First-principles data

Formula	Space group	Functional	Result
Br3 I2 Ta1	Pmmn	rev-vdW-DF2	formation enthalpy -0.7 eV per atom
As1 Fe2	P-62m	DFT (PBE)	volumetric mass density 8.23 g/cm3; E_coh 4.32 eV per atom; electronic DOS g(EF) 0.92 per eV per atom